When an O atom (bonded to 1 In and 3 Ga; 2.95 Å from the defect) at interstitial H (charge -1; as H on metal; nearest metals Ga at 1.6 Å, In at 2.1 Å, Zn at 2.6 Å, Zn at 3.2 Å and Zn at 3.3 Å) in melt-quenched amorphous InGaZnO4 (quench rate 3 K/ps) is calculated with HSE06 on r²SCAN geometries (remark: such values missed their lab check; a learned potential made the glass; usually not the lowest form at this charge; includes a lasting rearrangement of the glass), the ¹⁷O quadrupole coupling C_Q (eQV_zz/h) is -3.60 MHz.